Relaxed structures from a DFT study of Sn at the coincidence interface of Ru(0001) with Ta-terminated WC-type TaN(0001)

They can include metastable forms and reference structures, such as a clean host or a free molecule. Learned potentials proposed many of the starting structures, and made any amorphous part.

A periodic cell (N39Ru95SnTa52), relaxed in r2SCAN with the first 42 atoms held:
187
Lattice="10.8172 0 0 -5.4086 9.368 0 -5.4086 3.1227 23.8692" pbc="T T T"
Ru -0.046 1.542 0.071
Ru 8.016 1.461 0.108
Ru 2.66 1.69 0.108
Ru -1.348 3.868 0.1
Ru 1.404 4 0.096
Ru -2.651 6.147 0.096
Ru -0.004 6.244 0.089
Ru 5.537 6.213 0.108
Ru 2.725 6.268 0.1
Ru -4.056 8.632 0.071
Ru -1.39 8.596 0.1
Ru 1.235 8.585 0.096
Ru 4.089 8.559 0.071
Ru 5.303 1.584 0.248
Ru 6.787 3.802 0.248
Ru 4.124 3.978 0.248
N 0.848 2.87 20.222
N -6.237 6.509 20.219
N -3.352 7.193 20.222
N 2.492 8.669 20.222
N -5.413 9.367 20.196
N -2.526 10.082 20.219
N -7.475 11.509 20.219
N 3.747 3.616 20.254
N -4.156 4.309 20.254
N -1.231 5.017 20.259
N 1.672 5.795 20.259
N -0.453 7.92 20.259
N 0.396 10.807 20.254
Ta 5.404 3.121 21.706
Ta -2.441 3.787 21.707
Ta 0.52 4.522 21.709
Ta 3.342 5.363 21.707
Ta -4.619 5.99 21.709
Ta -1.757 6.651 21.709
Ta 1.225 7.559 21.709
Ta -6.657 8.221 21.673
Ta -3.798 8.862 21.673
Ta -0.914 9.583 21.707
Ta -8.734 10.367 21.709
Ta -5.783 11.017 21.673
Ta -2.886 11.743 21.709
Ru -1.381 2.301 2.244
Ru -0.004 4.674 2.217
Ru -1.358 7.024 2.217
Ru 1.355 7.023 2.219
Ru 4.098 7.017 2.248
Ru -5.412 9.362 2.232
Ru -2.727 9.403 2.243
Ru 1.319 2.347 2.256
Ru 6.752 2.295 2.327
Ru 4.017 2.364 2.315
Ru -2.694 4.66 2.264
Ru 2.712 4.699 2.268
Ru 5.447 4.697 2.317
Ru -4.037 7.043 2.253
Ru 2.711 9.331 2.255
Ru -0.025 9.361 2.264
Ru 0.001 6.234 4.339
Ru 5.395 1.546 4.396
Ru 8.116 1.528 4.376
Ru -0.008 1.55 4.361
Ru 2.682 1.561 4.373
Ru -1.352 3.887 4.359
Ru 1.346 3.9 4.359
Ru 4.054 3.905 4.404
Ru 6.77 3.888 4.398
Ru -2.695 6.242 4.351
Ru 2.711 6.24 4.362
Ru 5.422 6.251 4.375
Ru -4.055 8.589 4.359
Ru -1.361 8.578 4.354
Ru 1.351 8.567 4.361
Ru 4.064 8.568 4.363
Ru -1.355 2.324 6.507
Ru 1.337 2.326 6.532
Ru 4.039 2.33 6.52
Ru 6.764 2.326 6.536
Ru -2.696 4.69 6.5
Ru -0.018 4.657 6.501
Ru 2.705 4.661 6.532
Ru 5.401 4.684 6.519
Ru -4.051 7.032 6.527
Ru -1.353 7.03 6.494
Ru 1.369 7.008 6.508
Ru 4.073 7.011 6.53
Ru 0.012 9.343 6.507
Ru 2.714 9.324 6.516
Ru -5.408 9.357 6.524
Ru -2.708 9.369 6.521
Ru -0.03 1.539 8.644
Ru 5.39 1.522 8.593
Ru 8.134 1.49 8.599
Ru -1.401 3.878 8.609
Ru 1.323 3.872 8.614
Ru 6.762 3.934 8.598
Ru 0.005 6.222 8.556
Ru 2.738 6.198 8.625
Ru -2.701 6.269 8.599
Ru -1.337 8.61 8.608
Ru 1.389 8.552 8.638
Ru 2.683 1.557 8.653
Ru 4.062 3.877 8.672
Ru 5.442 6.241 8.653
Ru -4.052 8.604 8.653
Ru 4.079 8.555 8.654
Ru -0.096 4.699 10.645
Ru -1.259 7.057 10.64
Ru 1.372 6.883 10.675
Ru -1.368 2.349 10.836
Ru 4.016 2.34 10.828
Sn 6.777 2.348 10.775
Ru 1.282 2.362 10.804
Ru 2.678 4.582 10.769
Ru 5.36 4.693 10.848
Ru -2.681 4.815 10.799
Ru 4.118 6.941 10.809
Ru -3.976 7.063 10.8
Ru 0.055 9.265 10.801
Ru -5.416 9.356 10.844
Ru -2.635 9.41 10.816
Ru 2.734 9.179 10.868
Ta 2.5 2.374 13.095
Ta 5.339 3.128 13.129
Ta -2.455 3.806 13.088
Ta 0.522 4.542 13.066
Ta 3.314 5.386 13.077
Ta -4.626 6.007 13.085
Ta -1.768 6.674 13.077
Ta 1.21 7.571 13.086
Ta -6.654 8.215 13.102
Ta -3.797 8.867 13.09
Ta -0.904 9.613 13.1
Ta 2.101 10.318 13.13
Ta -5.781 11.017 13.101
N 3.743 3.624 14.543
N -4.166 4.317 14.541
N -1.246 5.024 14.514
N 1.655 5.806 14.535
N -0.459 7.925 14.536
N -2.063 2.148 14.57
N 0.841 2.878 14.563
N 4.569 6.515 14.57
N -3.362 7.201 14.563
N 2.49 8.678 14.572
N -5.418 9.367 14.585
N -2.537 10.081 14.57
N 0.383 10.812 14.557
Ta 0.413 4.572 15.949
Ta 2.488 2.412 15.965
Ta 5.401 3.127 15.97
Ta -2.499 3.837 15.959
Ta 3.32 5.3 15.96
Ta -4.583 6.002 15.962
Ta -1.676 6.72 15.952
Ta 1.229 7.455 15.959
Ta -6.668 8.173 15.97
Ta -3.758 8.886 15.966
Ta -0.855 9.609 15.966
Ta 2.064 10.335 15.974
Ta -5.827 11.053 15.967
N 0.83 2.895 17.394
N 3.739 3.614 17.399
N -4.163 4.32 17.399
N -1.25 5.042 17.393
N 1.654 5.774 17.395
N -6.247 6.486 17.395
N -3.332 7.197 17.394
N -0.432 7.924 17.396
N 2.478 8.651 17.398
N -5.416 9.37 17.392
N -2.505 10.092 17.396
N 0.401 10.811 17.403
N -7.498 11.532 17.397
Ta 5.402 3.123 18.839
Ta -2.494 3.837 18.832
Ta 0.418 4.569 18.834
Ta 3.324 5.295 18.832
Ta -4.579 5.999 18.829
Ta -1.671 6.716 18.834
Ta 1.233 7.451 18.836
Ta -6.666 8.17 18.818
Ta -3.752 8.883 18.817
Ta -0.848 9.605 18.834
Ta -8.75 10.329 18.832
Ta -5.826 11.051 18.818
Ta -2.915 11.777 18.83

A periodic cell (N39Ru95SnTa52), relaxed in r2SCAN with the first 42 atoms held:
187
Lattice="10.8172 0 0 -5.4086 9.368 0 -5.4086 3.1227 23.8692" pbc="T T T"
Ru -0.046 1.542 0.071
Ru 8.016 1.461 0.108
Ru 2.66 1.69 0.108
Ru -1.348 3.868 0.1
Ru 1.404 4 0.096
Ru -2.651 6.147 0.096
Ru -0.004 6.244 0.089
Ru 5.537 6.213 0.108
Ru 2.725 6.268 0.1
Ru -4.056 8.632 0.071
Ru -1.39 8.596 0.1
Ru 1.235 8.585 0.096
Ru 4.089 8.559 0.071
Ru 5.303 1.584 0.248
Ru 6.787 3.802 0.248
Ru 4.124 3.978 0.248
N 0.848 2.87 20.222
N -6.237 6.509 20.219
N -3.352 7.193 20.222
N 2.492 8.669 20.222
N -5.413 9.367 20.196
N -2.526 10.082 20.219
N -7.475 11.509 20.219
N 3.747 3.616 20.254
N -4.156 4.309 20.254
N -1.231 5.017 20.259
N 1.672 5.795 20.259
N -0.453 7.92 20.259
N 0.396 10.807 20.254
Ta 5.404 3.121 21.706
Ta -2.441 3.787 21.707
Ta 0.52 4.522 21.709
Ta 3.342 5.363 21.707
Ta -4.619 5.99 21.709
Ta -1.757 6.651 21.709
Ta 1.225 7.559 21.709
Ta -6.657 8.221 21.673
Ta -3.798 8.862 21.673
Ta -0.914 9.583 21.707
Ta -8.734 10.367 21.709
Ta -5.783 11.017 21.673
Ta -2.886 11.743 21.709
Ru -0.007 4.679 2.214
Ru -1.364 7.03 2.218
Ru 1.349 7.025 2.216
Ru 4.095 7.02 2.244
Ru -5.418 9.367 2.242
Ru -2.731 9.405 2.248
Ru -1.387 2.303 2.252
Ru 6.75 2.295 2.318
Ru 1.315 2.351 2.253
Ru 4.013 2.369 2.313
Ru -2.701 4.668 2.274
Ru 2.708 4.703 2.268
Ru 5.441 4.702 2.314
Ru -4.041 7.048 2.261
Ru 2.704 9.336 2.259
Ru -0.031 9.366 2.272
Ru -1.361 3.903 4.347
Ru -0.01 6.243 4.338
Ru 1.332 8.57 4.346
Ru 8.106 1.538 4.392
Ru -0.009 1.555 4.355
Ru 2.675 1.571 4.376
Ru 5.378 1.553 4.388
Ru 1.339 3.909 4.363
Ru 4.046 3.914 4.408
Ru 6.758 3.903 4.393
Ru -2.705 6.247 4.36
Ru 2.702 6.246 4.366
Ru 5.413 6.256 4.378
Ru -4.064 8.597 4.369
Ru -1.368 8.593 4.362
Ru 4.061 8.572 4.358
Ru -1.355 2.342 6.467
Ru 1.329 2.339 6.532
Ru 4.034 2.333 6.536
Ru 6.737 2.351 6.48
Ru -2.722 4.697 6.519
Ru -0.03 4.676 6.496
Ru 2.683 4.673 6.532
Ru 5.396 4.694 6.536
Ru -4.064 7.041 6.527
Ru -1.363 7.043 6.495
Ru 1.347 7.011 6.499
Ru 4.062 7.018 6.529
Ru 2.7 9.328 6.467
Ru -5.421 9.369 6.525
Ru -2.72 9.383 6.53
Ru 0 9.369 6.523
Ru -1.403 3.933 8.615
Ru 1.282 3.887 8.627
Ru -0.022 6.233 8.568
Ru 2.715 6.215 8.627
Ru -2.715 6.288 8.616
Ru 1.336 8.511 8.622
Ru -1.347 8.635 8.62
Ru -0.008 1.539 8.65
Ru 2.659 1.59 8.675
Ru 5.36 1.561 8.665
Ru 4.035 3.891 8.661
Ru 6.723 3.953 8.664
Ru 5.423 6.252 8.672
Ru 4.096 8.528 8.669
Ru -4.071 8.618 8.656
Sn 8.074 1.508 8.764
Ru -0.158 4.729 10.69
Ru 1.345 6.882 10.68
Ru -1.286 7.11 10.66
Ru 1.214 2.385 10.829
Ru 4.054 2.362 10.815
Ru 2.635 4.602 10.771
Ru 5.361 4.657 10.809
Ru -2.794 4.769 10.778
Ru 4.081 6.926 10.816
Ru -3.967 7.097 10.826
Ru -5.428 9.362 10.84
Ru -2.676 9.441 10.817
Ru 0.086 9.361 10.77
Ru -1.452 2.359 10.953
Ru 6.659 2.418 10.977
Ru 2.71 9.128 10.968
Ta 2.534 2.369 13.075
Ta 5.418 3.127 13.114
Ta -2.421 3.812 13.097
Ta 0.542 4.527 13.083
Ta 3.34 5.357 13.081
Ta -4.61 5.996 13.075
Ta -1.732 6.647 13.08
Ta 1.241 7.568 13.089
Ta -6.647 8.21 13.112
Ta -3.787 8.857 13.094
Ta -0.898 9.584 13.073
Ta 2.111 10.383 13.09
Ta -5.761 11.018 13.113
N 3.746 3.614 14.547
N -4.146 4.309 14.542
N -1.213 5.024 14.54
N 1.678 5.8 14.537
N -0.442 7.918 14.53
N 0.402 10.809 14.548
N -2.053 2.149 14.577
N 0.859 2.872 14.569
N 4.582 6.507 14.568
N -3.346 7.19 14.557
N 2.501 8.672 14.571
N -5.404 9.362 14.59
N -2.518 10.075 14.563
Ta 2.5 2.405 15.961
Ta 5.407 3.121 15.965
Ta -2.486 3.836 15.963
Ta 0.428 4.568 15.957
Ta 3.333 5.293 15.959
Ta -4.571 5.997 15.959
Ta -1.661 6.716 15.954
Ta 1.243 7.452 15.958
Ta -6.657 8.169 15.97
Ta -3.744 8.879 15.965
Ta -0.841 9.605 15.956
Ta 2.075 10.329 15.966
Ta -5.817 11.049 15.972
N 0.84 2.89 17.396
N 3.746 3.609 17.398
N -4.156 4.317 17.399
N -1.24 5.04 17.398
N 1.665 5.771 17.398
N -6.238 6.482 17.395
N -3.324 7.194 17.393
N -0.423 7.922 17.396
N 2.485 8.649 17.397
N -5.407 9.366 17.394
N -2.496 10.089 17.394
N 0.407 10.806 17.398
N -7.49 11.529 17.398
Ta 5.406 3.121 18.836
Ta -2.491 3.835 18.832
Ta 0.423 4.568 18.836
Ta 3.329 5.293 18.832
Ta -4.574 5.997 18.828
Ta -1.666 6.715 18.834
Ta 1.238 7.45 18.835
Ta -6.662 8.169 18.818
Ta -3.747 8.881 18.817
Ta -0.844 9.604 18.831
Ta -8.746 10.327 18.83
Ta -5.822 11.049 18.819
Ta -2.911 11.775 18.828

A periodic cell (N39Ru95SnTa52), relaxed in r2SCAN with the first 42 atoms held:
187
Lattice="10.8172 0 0 -5.4086 9.368 0 -5.4086 3.1227 23.8692" pbc="T T T"
Ru -0.046 1.542 0.071
Ru 8.016 1.461 0.108
Ru 2.66 1.69 0.108
Ru -1.348 3.868 0.1
Ru 1.404 4 0.096
Ru -2.651 6.147 0.096
Ru -0.004 6.244 0.089
Ru 5.537 6.213 0.108
Ru 2.725 6.268 0.1
Ru -4.056 8.632 0.071
Ru -1.39 8.596 0.1
Ru 1.235 8.585 0.096
Ru 4.089 8.559 0.071
Ru 5.303 1.584 0.248
Ru 6.787 3.802 0.248
Ru 4.124 3.978 0.248
N 0.848 2.87 20.222
N -6.237 6.509 20.219
N -3.352 7.193 20.222
N 2.492 8.669 20.222
N -5.413 9.367 20.196
N -2.526 10.082 20.219
N -7.475 11.509 20.219
N 3.747 3.616 20.254
N -4.156 4.309 20.254
N -1.231 5.017 20.259
N 1.672 5.795 20.259
N -0.453 7.92 20.259
N 0.396 10.807 20.254
Ta 5.404 3.121 21.706
Ta -2.441 3.787 21.707
Ta 0.52 4.522 21.709
Ta 3.342 5.363 21.707
Ta -4.619 5.99 21.709
Ta -1.757 6.651 21.709
Ta 1.225 7.559 21.709
Ta -6.657 8.221 21.673
Ta -3.798 8.862 21.673
Ta -0.914 9.583 21.707
Ta -8.734 10.367 21.709
Ta -5.783 11.017 21.673
Ta -2.886 11.743 21.709
Ru -0.006 4.679 2.218
Ru -1.361 7.028 2.219
Ru 1.352 7.024 2.223
Ru -5.417 9.367 2.239
Ru -2.726 9.408 2.244
Ru -1.382 2.308 2.256
Ru 6.749 2.299 2.314
Ru 1.319 2.352 2.254
Ru 4.018 2.369 2.32
Ru -2.694 4.664 2.271
Ru 2.71 4.701 2.265
Ru 5.448 4.7 2.316
Ru -4.04 7.046 2.264
Ru 4.098 7.023 2.25
Ru 2.712 9.336 2.258
Ru -0.03 9.366 2.263
Ru -0.003 6.247 4.341
Ru 2.699 6.245 4.349
Ru 1.336 8.573 4.343
Ru -0.012 1.571 4.353
Ru 2.685 1.572 4.385
Ru 5.392 1.56 4.408
Ru 8.11 1.55 4.363
Ru -1.357 3.893 4.362
Ru 1.343 3.907 4.356
Ru 4.058 3.911 4.41
Ru 6.765 3.895 4.406
Ru -2.704 6.25 4.361
Ru 5.431 6.252 4.37
Ru -4.048 8.592 4.354
Ru -1.362 8.592 4.357
Ru 4.06 8.58 4.381
Ru -1.371 2.331 6.533
Ru 1.335 2.344 6.529
Ru 6.766 2.343 6.54
Ru -2.714 4.697 6.522
Ru -0.019 4.675 6.494
Ru 2.689 4.674 6.515
Ru 5.41 4.69 6.545
Ru -4.054 7.041 6.539
Ru -1.355 7.046 6.5
Ru 1.362 7.014 6.498
Ru 4.068 6.996 6.466
Ru -5.389 9.38 6.461
Ru -2.706 9.379 6.528
Ru 0.002 9.368 6.517
Ru 2.688 9.377 6.465
Ru 4.049 2.338 6.552
Ru -1.398 3.892 8.613
Ru 1.312 3.886 8.62
Ru 0 6.242 8.566
Ru 2.704 6.177 8.618
Ru -2.7 6.289 8.625
Ru -1.335 8.633 8.625
Ru 1.342 8.551 8.611
Ru -0.013 1.598 8.652
Ru 2.672 1.576 8.674
Ru 5.423 1.556 8.665
Ru 8.098 1.564 8.672
Ru 4.051 3.897 8.667
Ru 6.749 3.903 8.67
Ru 5.464 6.22 8.69
Ru -4.002 8.611 8.661
Sn 4.088 8.555 8.743
Ru -0.123 4.725 10.669
Ru 1.365 6.893 10.669
Ru -1.252 7.1 10.679
Ru 4.099 2.341 10.82
Ru -1.425 2.365 10.811
Ru 1.249 2.395 10.823
Ru 6.736 2.361 10.825
Ru 2.658 4.592 10.77
Ru 5.396 4.614 10.819
Ru -2.75 4.756 10.776
Ru -3.963 7.088 10.824
Ru -2.654 9.429 10.824
Ru 0.093 9.371 10.769
Ru 2.696 9.25 10.944
Ru 4.084 6.857 10.986
Ru -5.369 9.395 10.979
Ta 2.519 2.368 13.08
Ta 5.408 3.125 13.102
Ta -2.438 3.791 13.079
Ta 0.527 4.53 13.078
Ta 3.346 5.342 13.096
Ta -4.625 5.997 13.089
Ta -1.762 6.641 13.081
Ta 1.213 7.565 13.081
Ta -6.647 8.241 13.108
Ta -3.792 8.863 13.107
Ta -0.91 9.572 13.08
Ta 2.065 10.366 13.097
Ta -5.776 11.029 13.103
N 3.752 3.613 14.546
N -4.156 4.309 14.543
N -1.227 5.02 14.53
N 1.67 5.798 14.531
N -0.453 7.911 14.533
N 0.39 10.805 14.547
N -2.063 2.142 14.569
N 0.856 2.87 14.566
N 4.58 6.508 14.578
N -3.356 7.189 14.566
N 2.487 8.666 14.571
N -5.407 9.371 14.593
N -2.522 10.077 14.57
Ta 2.498 2.406 15.962
Ta 5.405 3.119 15.963
Ta -2.493 3.833 15.958
Ta 0.422 4.566 15.954
Ta 3.33 5.293 15.963
Ta -4.578 5.997 15.963
Ta -1.669 6.713 15.955
Ta 1.237 7.45 15.956
Ta -6.663 8.169 15.972
Ta -3.75 8.881 15.97
Ta -0.848 9.603 15.959
Ta 2.069 10.327 15.966
Ta -5.822 11.05 15.968
N 0.837 2.89 17.395
N 3.744 3.608 17.399
N -4.159 4.315 17.398
N -1.245 5.038 17.395
N 1.66 5.771 17.397
N -6.242 6.482 17.397
N -3.328 7.193 17.397
N -0.427 7.921 17.396
N 2.481 8.647 17.397
N -5.411 9.368 17.395
N -2.499 10.089 17.396
N 0.404 10.806 17.399
N -7.494 11.528 17.396
Ta 5.405 3.121 18.837
Ta -2.492 3.835 18.831
Ta 0.421 4.567 18.835
Ta 3.327 5.293 18.832
Ta -4.576 5.997 18.829
Ta -1.668 6.714 18.835
Ta 1.236 7.449 18.835
Ta -6.664 8.169 18.818
Ta -3.749 8.881 18.818
Ta -0.845 9.603 18.831
Ta -8.748 10.327 18.83
Ta -5.824 11.05 18.818
Ta -2.913 11.775 18.829

A periodic cell (N39Ru95SnTa52), relaxed in r2SCAN with the first 42 atoms held:
187
Lattice="10.8172 0 0 -5.4086 9.368 0 -5.4086 3.1227 23.8692" pbc="T T T"
Ru -0.046 1.542 0.071
Ru 8.016 1.461 0.108
Ru 2.66 1.69 0.108
Ru -1.348 3.868 0.1
Ru 1.404 4 0.096
Ru -2.651 6.147 0.096
Ru -0.004 6.244 0.089
Ru 5.537 6.213 0.108
Ru 2.725 6.268 0.1
Ru -4.056 8.632 0.071
Ru -1.39 8.596 0.1
Ru 1.235 8.585 0.096
Ru 4.089 8.559 0.071
Ru 5.303 1.584 0.248
Ru 6.787 3.802 0.248
Ru 4.124 3.978 0.248
N 0.848 2.87 20.222
N -6.237 6.509 20.219
N -3.352 7.193 20.222
N 2.492 8.669 20.222
N -5.413 9.367 20.196
N -2.526 10.082 20.219
N -7.475 11.509 20.219
N 3.747 3.616 20.254
N -4.156 4.309 20.254
N -1.231 5.017 20.259
N 1.672 5.795 20.259
N -0.453 7.92 20.259
N 0.396 10.807 20.254
Ta 5.404 3.121 21.706
Ta -2.441 3.787 21.707
Ta 0.52 4.522 21.709
Ta 3.342 5.363 21.707
Ta -4.619 5.99 21.709
Ta -1.757 6.651 21.709
Ta 1.225 7.559 21.709
Ta -6.657 8.221 21.673
Ta -3.798 8.862 21.673
Ta -0.914 9.583 21.707
Ta -8.734 10.367 21.709
Ta -5.783 11.017 21.673
Ta -2.886 11.743 21.709
Ru -1.386 2.299 2.243
Ru -0.009 4.672 2.217
Ru -1.365 7.023 2.214
Ru 1.35 7.021 2.218
Ru 4.091 7.017 2.245
Ru -5.418 9.362 2.232
Ru -2.731 9.403 2.247
Ru 1.313 2.345 2.258
Ru 6.746 2.293 2.315
Ru 4.012 2.364 2.318
Ru -2.699 4.659 2.264
Ru 2.706 4.698 2.268
Ru 5.439 4.695 2.319
Ru -4.043 7.041 2.254
Ru 2.704 9.331 2.268
Ru -0.033 9.361 2.262
Ru -0.013 6.23 4.33
Ru 5.383 1.548 4.402
Ru 8.102 1.531 4.372
Ru -0.021 1.55 4.365
Ru 2.673 1.561 4.38
Ru -1.363 3.884 4.351
Ru 1.335 3.897 4.361
Ru 4.043 3.903 4.408
Ru 6.752 3.887 4.399
Ru -2.711 6.238 4.351
Ru 2.701 6.235 4.364
Ru 5.413 6.247 4.374
Ru -4.062 8.588 4.361
Ru -1.376 8.581 4.357
Ru 1.336 8.565 4.352
Ru 4.053 8.567 4.368
Ru -1.373 2.32 6.512
Ru 1.316 2.322 6.541
Ru 4.037 2.319 6.548
Ru 6.738 2.331 6.519
Ru -2.728 4.681 6.507
Ru -0.035 4.657 6.493
Ru 2.679 4.67 6.537
Ru 5.389 4.678 6.54
Ru -4.066 7.028 6.522
Ru -1.367 7.023 6.486
Ru 1.349 6.984 6.483
Ru 4.049 6.988 6.51
Ru 2.692 9.341 6.524
Ru -5.414 9.36 6.506
Ru -2.727 9.368 6.532
Ru -0.012 9.356 6.5
Ru 8.084 1.549 8.586
Ru -1.42 3.871 8.59
Ru 1.289 3.867 8.626
Ru 6.727 3.891 8.648
Ru -0.022 6.216 8.556
Ru -2.722 6.267 8.608
Ru 1.336 8.516 8.552
Ru 4.086 8.532 8.586
Ru -4.074 8.599 8.642
Ru -1.351 8.607 8.598
Ru -0.053 1.529 8.656
Ru 5.413 1.539 8.662
Ru 2.661 1.557 8.665
Ru 4.031 3.868 8.656
Ru 2.712 6.212 8.66
Ru 5.413 6.242 8.665
Ru -1.286 7.071 10.63
Ru -2.784 4.724 10.742
Ru -0.166 4.672 10.654
Ru 4.091 2.309 10.808
Ru -1.442 2.355 10.827
Ru 1.226 2.363 10.826
Ru 2.67 4.561 10.761
Ru 5.364 4.599 10.806
Ru 1.294 6.742 10.768
Ru -3.978 7.071 10.813
Sn 2.726 9.2 10.773
Ru 0.015 9.325 10.754
Ru -2.661 9.396 10.812
Ru 6.699 2.391 10.85
Ru 4.112 6.849 10.876
Ru -5.352 9.367 10.874
Ta 2.526 2.384 13.075
Ta 5.412 3.137 13.108
Ta -2.422 3.809 13.079
Ta 0.538 4.554 13.071
Ta 3.339 5.357 13.088
Ta -4.612 5.996 13.075
Ta -1.732 6.659 13.062
Ta 1.258 7.593 13.105
Ta -6.64 8.21 13.127
Ta -3.785 8.864 13.099
Ta -0.888 9.609 13.082
Ta -5.768 11.029 13.098
Ta 2.086 10.421 13.15
N 3.752 3.626 14.543
N -4.146 4.32 14.541
N -1.214 5.035 14.528
N 1.674 5.813 14.537
N -0.434 7.929 14.524
N -2.051 2.166 14.579
N 0.857 2.881 14.557
N 4.588 6.52 14.569
N -3.344 7.194 14.552
N 2.507 8.682 14.597
N -5.402 9.374 14.585
N -2.515 10.087 14.565
N 0.413 10.826 14.558
Ta -1.66 6.724 15.948
Ta 2.502 2.414 15.959
Ta 5.41 3.132 15.966
Ta -2.484 3.847 15.96
Ta 0.428 4.577 15.952
Ta 3.334 5.302 15.962
Ta -4.568 6.004 15.959
Ta 1.245 7.461 15.967
Ta -6.654 8.179 15.978
Ta -3.742 8.888 15.964
Ta -0.84 9.614 15.961
Ta 2.081 10.338 15.979
Ta -5.814 11.059 15.969
N 0.841 2.897 17.393
N 3.747 3.614 17.398
N -4.154 4.323 17.398
N -1.239 5.047 17.394
N 1.665 5.777 17.397
N -6.237 6.488 17.397
N -3.322 7.199 17.392
N -0.423 7.928 17.396
N 2.488 8.655 17.404
N -5.405 9.373 17.394
N -2.495 10.096 17.393
N 0.408 10.814 17.403
N -7.487 11.537 17.399
Ta 5.407 3.125 18.838
Ta -2.49 3.839 18.832
Ta 0.423 4.571 18.834
Ta 3.329 5.296 18.832
Ta -4.574 6 18.828
Ta -1.666 6.718 18.833
Ta 1.238 7.453 18.838
Ta -6.66 8.172 18.821
Ta -3.746 8.884 18.817
Ta -0.844 9.607 18.832
Ta -8.745 10.331 18.835
Ta -5.821 11.053 18.818
Ta -2.911 11.778 18.828
